Simulation summary

When EuRuAs (P4/nmm) is calculated with r2SCAN+D3(BJ), the bulk elastic modulus is 78 GPa.
When Cr₅Fe₃ (Cmmm) is calculated with DFT-r2SCAN (remark: doubtful), the bulk elastic modulus is 110 GPa.
When Ti₆C (P3̄1m) is calculated with DFT-HSE06, the bulk elastic modulus is 143 GPa.
When SrGeF6 (R-3) is calculated with DFT (LDA) (remark: doubtful: it relaxed to a cell whose proportions differ from the given one's by over 8%), the bulk elastic modulus is 51 GPa.
When RuNi2Pt2Pd (P4/mmm) is calculated with DFT-PBEsol, the bulk elastic modulus is 254 GPa.
We ran DFT-r2SCAN on Ba₄Fe (Pm3̄m) and found that its bulk elastic modulus is 12 GPa.
When Y₃Co₇Ni₂ (R3̄m) is calculated with DFT-PBEsol, the bulk elastic modulus is 144 GPa.
When Mg2GeSe4 (Fd-3m) is calculated with SevenNet-0 (machine-learned potential), the bulk elastic modulus is 61 GPa.
When Ta₄AlSn (I422) is calculated with DFT-r2SCAN, the bulk elastic modulus is 185 GPa.
We ran DFT-PBEsol on Heusler Co2MnGa (Fm-3m) and found that its bulk elastic modulus is 222 GPa.
We ran DFT-PBEsol on Sc₄RhAg₃ (P4/mmm) and found that its bulk elastic modulus is 103 GPa.
We ran DFT-HSE06 on ordered Mg₀.₅Zn₀.₅S₀.₂₅Te₀.₇₅ (R3m) and found that its bulk elastic modulus is 44 GPa.
When ordered Sr₀.₅Ca₀.₅CdO₂ (I4/mmm) is calculated with PET-OMat-S (machine-learned potential), the bulk elastic modulus is 87 GPa.
When MgLi₂SiS₄ (I4̄2m) is calculated with N12, the bulk elastic modulus is 48 GPa.
We ran PET-OMat-S (machine-learned potential) on Hf₂OsSi₂ (C2/m) and found that its bulk elastic modulus is 180 GPa.
We ran PET-OMat-S (machine-learned potential) on Co2Pt4AuPd (P4mm) and found that its bulk elastic modulus is 188 GPa.